Calculated properties

compound	system	theory	remark	gallium-71 quadrupolar coupling C_Q [MHz]
amorphous InGaZnO4 quenched at 270 K/ps	Ga atom (bonded to 4 O; 3.44 Å from the defect) at interstitial H (charge +1; as a hydroxyl; nearest metals Zn at 2.6 Å, Zn at 2.6 Å, Zn at 2.7 Å, In at 2.9 Å and Ga at 3.1 Å)	HSE06 on r2SCAN geometries	such values missed their lab check; a learned potential made the glass	31.1